First-principles data

At the rev-vdW-DF2 level, the reaction HfI4* → HfI3* + I* on Hf/N-terminated HfN(100) shows a length of the breaking Hf-I bond in the transition state of 4.25 Å, an absolute value of the transition-state imaginary frequency, frozen slab of 23 cm-1, a total net Bader charge of the adsorbed species in the TS geometry of -1.02 e and a ZPE(TS) − ZPE(reactant state) of -0.01 eV.